According to MACE-MPA-0 (machine-learned potential), tetragonal Ba2MgGa7 (P-4m2, No. 115) has a shear modulus (Hill average) of 27.36 GPa, a Young's modulus (Hill average) of 67.57 GPa, an elastic constant C11 of 73.46 GPa, an elastic constant C12 of 21.10 GPa, an elastic constant C13 of 31.71 GPa and an elastic constant C33 of 66.62 GPa. At the PET-OMat-S (machine-learned potential) level, cubic Pd6Ag2B (Fm-3m, No. 225) shows a shear modulus (Hill average) of 46.29 GPa, a Young's modulus (Hill average) of 125.2 GPa, an elastic constant C11 of 192.9 GPa, an elastic constant C12 of 115.7 GPa, an elastic constant C44 of 52.27 GPa and a Poisson's ratio (Hill average) of 0.352. According to MACE-MPA-0 (machine-learned potential), orthorhombic Cr9Co2Ir (Immm, No. 71) has a shear modulus (Hill average) of 95.63 GPa, a Young's modulus (Hill average) of 241.2 GPa, a highest zone-centre vibration of the computed cell of 240.3 cm⁻¹, an energy of mixing from Cr3Ir and Cr3Co in the Immm structure of -1.223 meV/atom, a Poisson's ratio (Hill average) of 0.261 and a longitudinal speed of sound in a polycrystal of 5.694 km/s. According to PET-OMat-S (machine-learned potential), orthorhombic Pt6Ni5Zn (Immm, No. 71) has a shear modulus (Hill average) of 77.12 GPa, a Young's modulus (Hill average) of 205.4 GPa, a Poisson's ratio (Hill average) of 0.332, a longitudinal speed of sound in a polycrystal of 4.423 km/s, a transverse speed of sound in a polycrystal of 2.220 km/s and an elastic Debye temperature of 311.1 K. At the PET-OMAD-S (machine-learned potential) level, In2Ag4BiSb (Amm2) shows a shear modulus (Hill average) of 14.60 GPa, a Young's modulus (Hill average) of 40.86 GPa, a highest zone-centre vibration of the computed cell of 147.8 cm⁻¹, a Poisson's ratio (Hill average) of 0.399, a longitudinal speed of sound in a polycrystal of 3.011 km/s and a transverse speed of sound in a polycrystal of 1.234 km/s. According to BEEF-vdW, tetragonal CuAgAl2Te4 (I-4, No. 82) has a shear modulus (Hill average) of 18.67 GPa, a Young's modulus (Hill average) of 48.92 GPa, an energy of mixing from CuAlTe2 and AgAlTe2 in the I-42d structure of 6.83 meV/atom, a Poisson's ratio (Hill average) of 0.310, a longitudinal speed of sound in a polycrystal of 3.673 km/s and a transverse speed of sound in a polycrystal of 1.927 km/s. At the PET-MAD-S 1.6 (machine-learned potential) level, cubic LiTaIrAl (F-43m, No. 216) shows a shear modulus (Hill average) of 93.02 GPa, a Young's modulus (Hill average) of 239.0 GPa, an elastic constant C11 of 258.3 GPa, an elastic constant C12 of 148.5 GPa, an elastic constant C44 of 132.4 GPa and a Poisson's ratio (Hill average) of 0.285. According to MACE-MPA-0 (machine-learned potential), orthorhombic Zr4TiZn (Cmmm, No. 65) has a shear modulus (Hill average) of 30.10 GPa, a Young's modulus (Hill average) of 81.50 GPa, a Poisson's ratio (Hill average) of 0.354, a longitudinal speed of sound in a polycrystal of 4.546 km/s, a transverse speed of sound in a polycrystal of 2.161 km/s and an elastic Debye temperature of 264.3 K. According to EAM (force field), Ag5Cu3 (R3m) has a shear modulus (Hill average) of 41.54 GPa, a Young's modulus (Hill average) of 112.5 GPa, an elastic constant C11 of 211.7 GPa, an elastic constant C12 of 104.5 GPa, an elastic constant C13 of 83.98 GPa and an elastic constant C33 of 192.3 GPa. According to PET-OMat-S (machine-learned potential), tetragonal In2AlPSb2 (I-4m2, No. 119) has a shear modulus (Hill average) of 24.32 GPa, a Young's modulus (Hill average) of 62.41 GPa, an elastic constant C11 of 88.19 GPa, an elastic constant C12 of 20.11 GPa, an elastic constant C13 of 36.53 GPa and an elastic constant C33 of 68.71 GPa. According to DFT-r2SCAN, tetragonal Rh4Ni3Ge (I4/mmm, No. 139) (remark: doubtful) has a shear modulus (Hill average) of 72.05 GPa, a Young's modulus (Hill average) of 195.1 GPa, an elastic constant C11 of 296.9 GPa, an elastic constant C12 of 158.3 GPa, an elastic constant C13 of 211.0 GPa and an elastic constant C33 of 253.4 GPa. According to PET-MAD-S 1.6 (machine-learned potential), monoclinic Pd2Au8Ag (C2/m, No. 12) has a shear modulus (Hill average) of 26.82 GPa, a Young's modulus (Hill average) of 74.88 GPa, a Poisson's ratio (Hill average) of 0.396, a longitudinal speed of sound in a polycrystal of 3.064 km/s, a transverse speed of sound in a polycrystal of 1.271 km/s and an elastic Debye temperature of 165.7 K. At the N12 level, RaCa2Sb2 (P-3m1) shows a shear modulus (Hill average) of 16.49 GPa, a Young's modulus (Hill average) of 41.71 GPa, an elastic constant C11 of 50.32 GPa, an elastic constant C12 of 22.61 GPa and an elastic constant C13 of 19.70 GPa. At the DFT-r2SCAN level, Cs3Rb2CuSb2 (R-3m) shows a shear modulus (Hill average) of 6.91 GPa, a Young's modulus (Hill average) of 17.98 GPa, an elastic constant C11 of 28.81 GPa, an elastic constant C12 of 10.88 GPa, an elastic constant C13 of 4.25 GPa and an elastic constant C33 of 39.37 GPa. At the GAM level, tetragonal AgIn2AsSe2 (I-4m2, No. 119) shows a shear modulus (Hill average) of 15.95 GPa, a Young's modulus (Hill average) of 41.74 GPa, an elastic constant C11 of 65.10 GPa, an elastic constant C12 of 15.91 GPa, an elastic constant C13 of 28.54 GPa and an elastic constant C33 of 50.17 GPa. At the PET-OMat-S (machine-learned potential) level, tetragonal Fe4Co3Ni9 (P-4m2, No. 115) shows a shear modulus (Hill average) of 91.98 GPa, a Young's modulus (Hill average) of 233.2 GPa, an elastic constant C11 of 235.8 GPa, an elastic constant C12 of 127.2 GPa, an elastic constant C13 of 135.1 GPa and an elastic constant C33 of 237.2 GPa.